[rev-vdW-DF2//PBE0-D3(BJ)] gas-phase reaction TiCl4 → TiCl3 + Cl: molar reaction enthalpy at 298 K = 417.6 kJ mol⁻¹
[CCSD(T)//PBE0-D3(BJ)] gas-phase reaction CF2CO → CF2 + CO (remark: not checked against measurements): molar reaction enthalpy at 298 K = -5.8 kJ mol⁻¹
[CCSD(T)//ωB97X-D3(BJ)] exchange reaction IrF6(g) + SiH2Cl2(g) → IrHF5(g) + SiHCl2F(g) (remark: not checked against measurements; strong spin-orbit coupling is left out): ΔH of reaction at 298 K = -166.3 kJ mol⁻¹
[r2SCAN-D4//ωB97X-D3(BJ)] the gas-phase addition MoO2Cl2 + H2 → MoH(O)(OH)Cl2 (remark: not checked against measurements): ΔH of reaction at 298 K = 69.3 kJ mol⁻¹
[PBE0-D3(BJ)] gas-phase reaction Sb(NEt2)3 + H2O → Sb(NEt2)2(OH) + HNEt2 (remark: not checked against measurements): enthalpy change of the reaction at 298 K = -26.5 kJ mol⁻¹, reaction entropy ΔSr (298 K, 1 bar) = 41 J/(mol K)
[PBE0-D3(BJ)] gas-phase reaction Nb(NEtMe)5 → Nb(NHMe)(NEtMe)4 + C2H4 (remark: not checked against measurements): enthalpy change of the reaction at 298 K = 82.8 kJ mol⁻¹, reaction entropy ΔSr (298 K, 1 bar) = 182 J/(mol K)
[PBE0-D3(BJ)] the gas-phase reaction HfH4 + H2S → HfH3(SH) + H2 (remark: not checked against measurements): enthalpy change of the reaction at 298 K = -142.9 kJ mol⁻¹, reaction entropy ΔSr (298 K, 1 bar) = -1 J/(mol K)
[ωB97M-V//ωB97X-D3(BJ)] the gas-phase abstraction SnCl4 + H → SnCl3 + HCl: ΔH of reaction at 298 K = -84.4 kJ mol⁻¹, molar Gibbs energy change on reaction at 100 °C and a pressure of 1 bar = -105.6 kJ mol⁻¹, molar Gibbs energy change on reaction at 200 °C and a pressure of 1 bar = -111.2 kJ mol⁻¹, molar Gibbs energy change on reaction at 300 °C and a pressure of 1 bar = -116.4 kJ mol⁻¹, molar Gibbs energy change on reaction at 400 °C and a pressure of 1 bar = -121.4 kJ mol⁻¹
[ωB97M(2)//PBE0-D3(BJ)] gas-phase reaction vtms → Si(CH2)(CH3)(CHCH2) + CH4, vtms: vinyltrimethylsilane, SiC5H12 (remark: not checked against measurements): molar reaction enthalpy at 298 K = 206.0 kJ mol⁻¹
[ωB97M(2)//PBE0-D3(BJ)] gas-phase reaction Sc(OMe)3 + H2O → Sc(OH)(OMe)2 + MeOH (remark: not checked against measurements): enthalpy change of the reaction at 298 K = 7.8 kJ mol⁻¹
[r2SCAN-D4//ωB97X-D3(BJ)] the gas-phase protolysis WH2Cp2 + CH3OH → WH2(CH3O)Cp + CpH (remark: the same calculation in ωB97M-V missed its lab check on transition metals' reaction enthalpies): ΔH of reaction at 298 K = 113.6 kJ mol⁻¹
[ωB97M-V//PBE0-D3(BJ)] the gas-phase reaction In(iPr-fmd)3 + H2O → In(OH)(iPr-fmd)2 + HiPr-fmd, iPr-fmd: N,N'-diisopropylformamidinato (remark: not checked against measurements): enthalpy change of the reaction at 298 K = 57.0 kJ mol⁻¹, free energy change ΔG for the reaction at 298 K, 1 bar = 29 kJ mol⁻¹, free energy change ΔG for the reaction at 500 K, 1 bar = 8 kJ mol⁻¹, free energy change ΔG for the reaction at 700 K, 1 bar = -12 kJ mol⁻¹
[CCSD(T)//PBE0-D3(BJ)] gas-phase reaction CH3CH2CH2N(CH3)CH3 → CH3N(CH2)CH3 + C2H5 (remark: not checked against measurements): molar reaction enthalpy at 298 K = 334.7 kJ mol⁻¹
[ωB97M-V//ωB97X-D3(BJ)] gas-phase reaction Mo(cyclo[CH2CHCHCHCHCHCH])(CO)2 + cyclo[NHSiH2NHSiH2] → MoH(cyclo[CH2CHCHCHCHCHCH])(cyclo[NSiH2NHSiH2])(CO)2, second reactant: a molecular model of a silazane ring of two Si; surface modeled: silicon nitride (remark: not checked against measurements; a structure keeps a stray imaginary mode): ΔH of reaction at 298 K = -57.2 kJ mol⁻¹, molar Gibbs energy change on reaction at 100 °C and a pressure of 1 bar = 6.9 kJ mol⁻¹, molar Gibbs energy change on reaction at 200 °C and a pressure of 1 bar = 25.2 kJ mol⁻¹, molar Gibbs energy change on reaction at 300 °C and a pressure of 1 bar = 43.5 kJ mol⁻¹, molar Gibbs energy change on reaction at 400 °C and a pressure of 1 bar = 61.8 kJ mol⁻¹
[ωB97M-V//ωB97X-D3(BJ)] gas-phase proton-transfer reaction TiCl4 + H2O2 → Ti(OOH)Cl3 + HCl (remark: this method missed its lab check on transition metals' reaction enthalpies): ΔH of reaction at 298 K = -11.7 kJ mol⁻¹, molar Gibbs energy change on reaction at 100 °C and a pressure of 1 bar = -10.4 kJ mol⁻¹, molar Gibbs energy change on reaction at 200 °C and a pressure of 1 bar = -10.2 kJ mol⁻¹, molar Gibbs energy change on reaction at 300 °C and a pressure of 1 bar = -10.2 kJ mol⁻¹, molar Gibbs energy change on reaction at 400 °C and a pressure of 1 bar = -10.3 kJ mol⁻¹
[CCSD(T)//PBE0-D3(BJ)] gas-phase reaction Ni(acac)2 + NH3 → Ni(NH2)(acac) + Hacac, acac: acetylacetonato (remark: not checked against measurements; a ground state's spin is unsure): enthalpy change of the reaction at 298 K = 145.2 kJ mol⁻¹
[r2SCAN-D4//PBE0-D3(BJ)] gas-phase reaction AsH2(NEt2) → AsH2(NHEt) + C2H4 (remark: not checked against measurements): enthalpy change of the reaction at 298 K = 76.5 kJ mol⁻¹
[PBE0-D3(BJ)] gas-phase reaction Hf(MeCp)2Me(OMe) + H2O → Hf(MeCp)Me(OH)(OMe) + MeCpH (remark: not checked against measurements): enthalpy change of the reaction at 298 K = 10.5 kJ mol⁻¹, reaction entropy ΔSr (298 K, 1 bar) = 65 J/(mol K)
[r2SCAN-D4//PBE0-D3(BJ)] the gas-phase reaction Al(NMe2)3 + NH3 → Al(NH2)(NMe2)2 + HNMe2 (remark: not checked against measurements): enthalpy change of the reaction at 298 K = -1.7 kJ mol⁻¹
[CCSD(T)//ωB97X-D3(BJ)] gas-phase proton-transfer reaction Ga(C2H5)3 + HCOOH → Ga(C2H5)2(HCOO) + C2H6: ΔH of reaction at 298 K = -165.8 kJ mol⁻¹
[r2SCAN-D4//PBE0-D3(BJ)] gas-phase reaction GaH2(NEtMe) → GaH2(NHMe) + C2H4 (remark: not checked against measurements): enthalpy change of the reaction at 298 K = 83.1 kJ mol⁻¹
[r2SCAN-D4//ωB97X-D3(BJ)] the gas-phase abstraction WCl5 + H → WCl4 + HCl (remark: the same calculation in ωB97M-V missed its lab check on transition metals' reaction enthalpies; strong spin-orbit coupling is left out): ΔH of reaction at 298 K = -155.3 kJ mol⁻¹
[CCSD(T)//PBE0-D3(BJ)] gas-phase reaction RuOF3 → RuF3 + O (remark: not checked against measurements): molar reaction enthalpy at 298 K = 385.8 kJ mol⁻¹
[r2SCAN+rVV10//PBE0-D3(BJ)] the gas-phase reaction cod → cyclo[CH2CHCHCH2CHCHCHCH] + H2, cod: 1,5-cyclooctadiene (remark: not checked against measurements): molar reaction enthalpy at 298 K = 107.9 kJ mol⁻¹
[ωB97M(2)//PBE0-D3(BJ)] gas-phase reaction InCl3 + NH3 → InCl2(NH2) + HCl (remark: not checked against measurements): enthalpy change of the reaction at 298 K = 85.4 kJ mol⁻¹
[r2SCAN-D4//ωB97X-D3(BJ)] gas-phase abstraction Ru(C6H6)(chd) + OH → Ru(cyclo[CH2CHCHCHCHCH])(C6H6) + H2O, chd: 1,3-cyclohexadiene (remark: the same calculation in ωB97M-V missed its lab check on transition metals' reaction enthalpies): ΔH of reaction at 298 K = -134.4 kJ mol⁻¹
[ωB97M(2)//PBE0-D3(BJ)] gas-phase reaction SiMe3(OiPr) → SiMe3(OH) + propene (remark: not checked against measurements): enthalpy change of the reaction at 298 K = 63.9 kJ mol⁻¹
[ωB97M(2)//PBE0-D3(BJ)] gas-phase reaction PdCp(allyl) + HF → PdCpF + propene (remark: not checked against measurements; a ground state's spin is unsure): enthalpy change of the reaction at 298 K = 156.3 kJ mol⁻¹
[r2SCAN+rVV10//PBE0-D3(BJ)] gas-phase reaction SiH3OC(CF3)(CHC(CF3)(O)) → Hhfac + SiH2, Hhfac: hexafluoroacetylacetone (enol) (remark: not checked against measurements): molar reaction enthalpy at 298 K = 290.5 kJ mol⁻¹
[PBE0-D3(BJ)] gas-phase reaction AlH(CH3)F → Al(CH2)F + H2 (remark: not checked against measurements): molar reaction enthalpy at 298 K = 312.2 kJ mol⁻¹, reaction entropy ΔS at T = 298 K and p = 1 bar = 118 J/(mol K)
[r2SCAN+rVV10//PBE0-D3(BJ)] gas-phase reaction CH3CHCHN(CH3)CH3 → CH3N(CH3)CHCHCH2 + H (remark: not checked against measurements): molar reaction enthalpy at 298 K = 328.9 kJ mol⁻¹
[ωB97M-V//PBE0-D3(BJ)] the gas-phase reaction MoO2(iPr-amd)2 + NH3 → MoO2(NH2)(iPr-amd) + HiPr-amd, iPr-amd: N,N'-diisopropylacetamidinato (remark: not checked against measurements): enthalpy change of the reaction at 298 K = 60.3 kJ mol⁻¹, free energy change ΔG for the reaction at 298 K, 1 bar = 36 kJ mol⁻¹, free energy change ΔG for the reaction at 500 K, 1 bar = 17 kJ mol⁻¹, free energy change ΔG for the reaction at 700 K, 1 bar = -1 kJ mol⁻¹